Electrons in LiUO2(AsO4)·4H2O in P4/n was studied in r²SCAN + SOC (remark: The electrons are so heavy that they may hop rather than move in bands, which the calculation assumes), where its Seebeck coefficient α for a doping density of 1e+18/cm³ at 900 K equals -909 uV/K, its Seebeck coefficient α for a doping density of 1e+19/cm³ at 900 K equals -710 uV/K, its Seebeck coefficient α for a doping density of 1e+20/cm³ at 900 K equals -512 uV/K and its Seebeck coefficient α for a doping density of 1e+21/cm³ at 900 K equals -313 uV/K. Electrons in ReNCl4 in I4 was studied in HSE06 + SOC, where its Seebeck coefficient α for a doping density of 1e+18/cm³ at 900 K equals -736 uV/K, its Seebeck coefficient α for a doping density of 1e+19/cm³ at 900 K equals -538 uV/K, its Seebeck coefficient α for a doping density of 1e+20/cm³ at 900 K equals -341 uV/K and its Seebeck coefficient α for a doping density of 1e+21/cm³ at 900 K equals -149 uV/K. Within r²SCAN + SOC, holes in barylite-1O (BaBe2Si2O7) (remark: The holes are so heavy that they may hop rather than move in bands, which the calculation assumes) is found to have a Seebeck coefficient α for a doping density of 1e+18/cm³ at 900 K of 871 uV/K, a Seebeck coefficient α for a doping density of 1e+19/cm³ at 900 K of 672 uV/K, a Seebeck coefficient α for a doping density of 1e+20/cm³ at 900 K of 474 uV/K and a Seebeck coefficient α for a doping density of 1e+21/cm³ at 900 K of 276 uV/K. Within HSE06 + SOC, holes in LaMg2TaN4 in Pmn21 is found to have a Seebeck coefficient α for a doping density of 1e+18/cm³ at 900 K of 780 uV/K, a Seebeck coefficient α for a doping density of 1e+19/cm³ at 900 K of 582 uV/K, a Seebeck coefficient α for a doping density of 1e+20/cm³ at 900 K of 384 uV/K and a Seebeck coefficient α for a doping density of 1e+21/cm³ at 900 K of 195 uV/K.